DFT results

FeO$_{2}$H$_{2}$Cl (C2/m) / r2SCAN+rVV10 / formation energy -1.24 eV/atom